the gas-phase reaction Pt(CO)3(SMe2) → Pt(CO)2(SMe2) + CO was studied in a collision-limit estimate on ωB97M-V//PBE0-D3(BJ) (remark: not checked against measurements; at the collision or kT/h limit), where its log10 of an upper bound on the high-pressure rate constant in s⁻¹ at 400 °C equals 13.1.
the gas-phase reaction FeBr2 → FeBr + Br was studied in a collision-limit estimate on ωB97M-V//PBE0-D3(BJ) (remark: not checked against measurements; unsure, as CCSD(T) disagrees; a ground state's spin is unsure), where its log10 of an upper bound on the high-pressure rate constant in s⁻¹ at 200 °C equals -25.7, its log10 of an upper bound on the high-pressure rate constant in s⁻¹ at 300 °C equals -18.4 and its log10 of an upper bound on the high-pressure rate constant in s⁻¹ at 400 °C equals -13.2.
Within a collision-limit estimate on r²SCAN-D4//PBE0-D3(BJ), the gas-phase reaction GaCl(OiPr)2 → Ga(OiPr)2 + Cl (remark: not checked against measurements) is found to have a log10 of an upper bound on the high-pressure rate constant in s⁻¹ at 200 °C of -28.9, a log10 of an upper bound on the high-pressure rate constant in s⁻¹ at 300 °C of -21.0 and a log10 of an upper bound on the high-pressure rate constant in s⁻¹ at 400 °C of -15.4.
the gas-phase reaction SeMe(OiPr) → SeMe + OiPr was studied in a collision-limit estimate on ωB97M-V//PBE0-D3(BJ) (remark: not checked against measurements), where its log10 of an upper bound on the high-pressure rate constant in s⁻¹ at 200 °C equals -6.0, its log10 of an upper bound on the high-pressure rate constant in s⁻¹ at 300 °C equals -1.7 and its log10 of an upper bound on the high-pressure rate constant in s⁻¹ at 400 °C equals 1.4.